DFT results

monoclinic ordered Hf$_{0.5}$Zr$_{0.5}$O$_2$ in Pc, #7, Pt$_{Hf}$ defect, overall spin moment 0 μB when the defect charge is 0, 1 μB when it is -1 by HSE06 + one-dimensional multiphonon theory (remark: from an extrapolated curve; such values missed their lab check badly, and real capture can be far faster) -> electron capture cross section by direct multiphonon emission at room temperature for the defect in charge state 0 6.7e-17 cm², electron capture cross section by direct multiphonon emission at 150 K for the defect in charge state 0 4e-17 cm², electron capture cross section by direct multiphonon emission at 450 K for the defect in charge state 0 1.2e-16 cm², C$_n$ (300 K, direct multiphonon capture, defect charge q = 0 before capture) 5.9e-10 cm³/s, activation energy of the electron capture cross-section near 300 K, charge state 0 0.03 eV
m-hafnia, Co$_{Hf}$ defect, overall spin moment 4 μB when the defect charge is +1, 5 μB when it is 0, metastable arrangement when it is +1 by HSE06 + one-dimensional multiphonon theory (remark: the same atoms are lower as another defect; may be a broken-symmetry spin state; the host also self-traps holes; from an extrapolated curve; near or past the s-wave limit, so it only shows fast capture; such values missed their lab check badly, and real capture can be far faster) -> hole capture cross-section σ$_p$ at room temperature via direct multiphonon emission, defect charge q = 0 before capture 2e-15 cm², hole capture cross-section σ$_p$ at 150 K via direct multiphonon emission, defect charge q = 0 before capture 4.1e-16 cm², hole capture cross-section σ$_p$ at 450 K via direct multiphonon emission, defect charge q = 0 before capture 4.4e-15 cm², direct multiphonon rate coefficient for hole capture at room temperature into the defect with initial charge q = 0 1.4e-08 cm³/s, E$_a$(σ$_p$) near 300 K, q = 0 before capture 0.06 eV
beta-Si3N4 in P63/m, O on N's site, on the N site with 3 Si neighbours at a mean 1.73 Å, net spin 0 μB at charge +1 and 1 μB at charge 0 by HSE06 + one-dimensional multiphonon theory (remark: one charge is never the lowest (negative U); one vibration describes it poorly; such values missed their lab check badly, and real capture can be far faster) -> hole capture cross-section σ$_p$ at room temperature via direct multiphonon emission, defect charge q = 0 before capture 2.2e-21 cm², hole capture cross-section σ$_p$ at 150 K via direct multiphonon emission, defect charge q = 0 before capture 9.8e-22 cm², hole capture cross-section σ$_p$ at 450 K via direct multiphonon emission, defect charge q = 0 before capture 6.4e-21 cm², direct multiphonon rate coefficient for hole capture at room temperature into the defect with initial charge q = 0 2.6e-14 cm³/s, E$_a$(σ$_p$) near 300 K, q = 0 before capture 0.05 eV
alpha-quartz SiO2 in P3221, C on O's site, net spin 1 μB at charge +1 and 2 μB at charge 0, in a metastable form at charge 0 by r2SCAN + one-dimensional multiphonon theory with HSE06 coupling (remark: one charge is never the lowest (negative U); one vibration describes it poorly; from an extrapolated curve; near or past the s-wave limit, so it only shows fast capture; such values missed their lab check badly, and real capture can be far faster) -> electron capture cross section by direct multiphonon emission at room temperature for the defect in charge state +1 3.2e-13 cm²
wurtzite aluminum nitride, V$_{N}$ defect, overall spin moment 0 μB when the defect charge is -1, 1 μB when it is -2 by DD-r2SCAN + one-dimensional multiphonon theory with HSE06 coupling (remark: the spin is unsure; a lower electronic state was found; the carrier changes its orbital on the way; a real capture probably passes through an excited state; from an extrapolated curve; depends on where the coupling is taken; such values missed their lab check badly, and real capture can be far faster) -> electron capture cross section by direct multiphonon emission at room temperature for the defect in charge state -1 1.9e-19 cm²
hexagonal gallium(III) nitride, O$_{i}$ defect, overall spin moment 1 μB when the defect charge is +1, 0 μB when it is 0 by HSE06 + one-dimensional multiphonon theory (remark: the same atoms are lower as another defect; such values missed their lab check badly, and real capture can be far faster) -> hole capture cross-section σ$_p$ at room temperature via direct multiphonon emission, defect charge q = 0 before capture 5.6e-15 cm², hole capture cross-section σ$_p$ at 150 K via direct multiphonon emission, defect charge q = 0 before capture 9.2e-15 cm², hole capture cross-section σ$_p$ at 450 K via direct multiphonon emission, defect charge q = 0 before capture 4e-15 cm², direct multiphonon rate coefficient for hole capture at room temperature into the defect with initial charge q = 0 5.6e-08 cm³/s, E$_a$(σ$_p$) near 300 K, q = 0 before capture -0.02 eV
diamond cubic Si in Fd-3m, interstitial N, net spin 1 μB at charge 0 and 0 μB at charge -1, in a metastable form at charge -1 by HISS + one-dimensional multiphonon theory with HSE06 coupling (remark: such values missed their lab check badly, and real capture can be far faster) -> electron capture cross section by direct multiphonon emission at room temperature for the defect in charge state 0 1.1e-14 cm²
monoclinic IGZO in P2/m, #10, Rh$_{Ga}$ defect, cation-ordered structure, total magnetic moment 0 μB for q = +2 and 1 μB for q = +1 by HSE06 + one-dimensional multiphonon theory (remark: from an extrapolated curve; other routes probably dominate; depends on where the coupling is taken; such values missed their lab check badly, and real capture can be far faster) -> electron capture cross section by direct multiphonon emission at room temperature for the defect in charge state +2 3.2e-19 cm², electron capture cross section by direct multiphonon emission at 150 K for the defect in charge state +2 7.6e-20 cm², electron capture cross section by direct multiphonon emission at 450 K for the defect in charge state +2 1.1e-18 cm², C$_n$ (300 K, direct multiphonon capture, defect charge q = +2 before capture) 7.6e-12 cm³/s, activation energy of the electron capture cross-section near 300 K, charge state +2 0.08 eV